Simulation summary

## zinc-blende GaAs (F-43m), N on As's site next to Sn on Ga's site, charge 0, spin 1/2, about C3v symmetry, nucleus: As with 3 Ga at 2.45 to 2.46 Å and 1 Sn at 2.67 Å, 4.31 Å from the atom with the most spin, mean of 3 alike
HSE results
remark: the isotropic part lacks core polarization; in a test radical the isotropic part was over 25% off the all-electron value
principal HFCC A(⁷⁵As), smallest in magnitude: 110 MHz
intermediate-magnitude principal value of the ⁷⁵As hyperfine tensor: 114 MHz
largest-magnitude principal value of the ⁷⁵As hyperfine tensor: 190 MHz